According to r2SCAN, cubic LiTcGa2 in Fm-3m, cubic has a magnetic moment of 0.0 μB per atom.

At the r2SCAN level, hexagonal Mg2Nb3AlB12 in P6/mmm, hexagonal shows a crystallographic density D_x of 4.84 g/cm^3, an energy above the lowest-energy combination of other phases of 31 meV atom⁻¹, a cohesive energy of 6.07 eV atom⁻¹ and a N(E_F) of 0.26 per eV per atom.

According to r2SCAN, YZr3Pt4Sn3Sb in P-43m has a magnetic moment of 0.0 μB per atom.

At the Boltzmann equation in PET-MAD, on a structure that the potential relaxed and DFT didn't level, InGeP in P3m1 (temperature: 300) shows an isotropic average of the lattice thermal conductivity κ_l at 300 K from MLP-based BTE calculations of 30.71 W/mK, a largest eigenvalue of the κ_l tensor at 300 K (MLIP + BTE) of 31.37 W/mK, a lattice thermal conductivity along the least conductive direction at 300 K (BTE, machine-learned potential) of 29.37 W/mK, a κ_ph anisotropy ratio (max/min, 300 K, MLFF + BTE) of 1.07, a κ_L,avg (300 K, isotopically pure, BTE, MLIP) of 31.83 W/mK and an average fractional linewidth Γ/ω at T = 300 K from the phonon BTE with an ML potential of 0.40 %.

At the r2SCAN level, hexagonal PrCu2Al3 in P6/mmm, hexagonal shows a lowest principal value of ρ_e-ph at 300 K from the r2SCAN functional of 18.10 μΩ cm, a resistivity anisotropy ρ_max/ρ_min (r2SCAN) of 1.03, a ρ_ph(77 K) from Ziman's formula with r2SCAN of 3.03 μΩ cm, a phonon-limited temperature coefficient of resistivity α (r2SCAN, 300 K) of 0.365 % per K, a Drude relaxation time at 300 K of 14.6 fs and a plasma energy ħω_p (r2SCAN) of 4.28 eV.

According to r²SCAN with the coupling to phonons, ScTiNi2 in P4/mmm (spin-orbit: if heavy) has a Sommerfeld coefficient γ (r2SCAN, SOC-corrected where applicable) of 15.27 mJ/(mol K²).

At the r2SCAN level, the (01-15) surface of L11 PtAg in R-3m, rhombohedral shows a specific surface energy of 1.5 J m-2.

According to r2SCAN, TeO2 in P3221 has a crystallographic density D_x of 5.60 g/cm^3, an energy above the lowest-energy combination of other phases of -61 meV atom⁻¹ and a cohesive energy of 3.71 eV atom⁻¹. When TeO2 (P41212) is measured, the density is 5.9 g/cm³ and the cohesive energy is 3.57 eV per atom (heats of formation).

At the r2SCAN level, orthorhombic CdInPS in Pmm2, orthorhombic shows a modulus of rigidity of 24 GPa and a tensile modulus of 64 GPa.

At the PBEsol level, Y4ZrRh2N in C2/c shows a magnetic moment of 0.0 μB per atom.

At the ensemble Monte Carlo (on r²SCAN's valleys corrected by HSE06) level, trigonal MgZn2N2 in P-3m1, trigonal shows a maximum electron drift velocity of 3.02 10⁷ cm/s, a field strength at which the electron drift velocity rises to 90% of its maximum of 94 kV/cm, a μ_e along the field (Monte Carlo) of 790 cm2/V·s and an electron v_avg from x = 0 to 50 nm under an applied field of 300 kV/cm of 4.14 10⁷ cm/s.

At the r2SCAN level, triclinic AlCrP2O2N4 in P-1, triclinic shows a modulus of rigidity of 167 GPa and a tensile modulus of 407 GPa.